Simulation summary

[r2SCAN] PrPd2Au3 in Imm2 (remark: 4f levels left out): calculated band gap = 0.00 eV
[HSE06] La2O2Te in I4/mmm: calculated band gap = 2.77 eV